DFT results

Compound; Symmetry; Method; Partial DOS of As 4p states at EF per eV and As atom
Pd2La2GeAs; P-6m2; DFT-r2SCAN; 0.28